Calculated properties

At the hybrid DFT (HSE06) level, TaNb$_2$HfN$_4$ [Pmm2, no. 25] (lattice fixed to that of TaNb$_2$VN$_4$) shows a calculated electronic band gap of 0.00 eV.

According to DFT (PBEsol), Li$_6$NO$_5$I [F-43m, no. 216] has a static k value of 8.3.

According to PET-OMat-S (machine-learned potential), Ir$_2$Cu$_2$Ni [R-3m, no. 166] has a lowest zone-center optical phonon frequency (negative if imaginary) of 64.56 cm-1.

At the DFT (r2SCAN) level, YInGa$_2$N$_4$ [P3m1, no. 156] shows a hole conductivity effective mass (directional harmonic mean) of 0.689 m_0.

According to optPBE-vdW, ZrSSe [P21/m] (+0.75% biaxial strain in the (100) plane) has a volume of 25.6 Å^3/atom.

According to PBEsol0, SrAlGaTe$_4$ [I222, no. 23] has a calculated electronic band gap of 2.12 eV.

According to HISS, LaYAl$_2$ [P4/mmm, no. 123] has a calculated electronic band gap of 0.00 eV.

According to hybrid DFT (HSE06), Sr₃AsBr₃ [Pm-3m] has a calculated min. direct gap of 2.284 eV.